{"formula": "RaCsP", "sg": "Pnma", "xc": "r2SCAN+rVV10", "atomic volume [Å^3/atom]": 40.1}